Experiment gives TiN (Fm-3m) a C44 of 163 GPa (cubic), a Poisson's ratio of 0.23 (298 K), a longitudinal speed of sound of 9.4 km/s (Brillouin scattering), a transverse speed of sound of 5.72 km/s (Brillouin scattering) and a Debye temperature of 636 K (rock-salt (B1)). GGA-PBEsol predicts that rock salt TiN [Fm3̄m] has an elastic constant C44 of 170.9 GPa, a Poisson's ratio (Hill average) of 0.227, a longitudinal speed of sound in a polycrystal of 10.15 km/s, a transverse speed of sound in a polycrystal of 6.032 km/s and an elastic Debye temperature of 945.5 K.